m-hafnium(IV) oxide(001) surface, t_film = 13.2 Å
functional: GGA-PBEsol
electron affinity χ: 3.38 eV
experimental value: HfO2 (phase not stated): electron affinity 2.5 eV

Al3As2P(11-20) surface in P3m1, No. 156, t_film = 9.9 Å
functional: HSE03
electron affinity χ: 4.53 eV

Al2GaNP2(11-20) surface in P3m1, No. 156, t_film = 7.3 Å
functional: GGA-PBEsol
electron affinity χ: 4.26 eV

ScAlO3 (scandium orthoaluminate) in R3c, No. 161, (11-20) face, t_film = 10.1 Å
functional: RPBE
electron affinity χ: 2.49 eV